Calculations on CuCoF6 [C2/c, monoclinic] with r²SCAN+U yield a ΔEf of -1.89 eV per atom.

With r²SCAN+U, we obtain for AgCo2F6 [C2/m, monoclinic] a ΔEf of -1.99 eV per atom.

With PBE, we obtain for LaB2C2 [P4/mbm, tetragonal] a ΔEf of -0.44 eV per atom.

Calculations on CaNiF5 [P-1, triclinic] with r²SCAN+U yield a ΔEf of -2.89 eV per atom.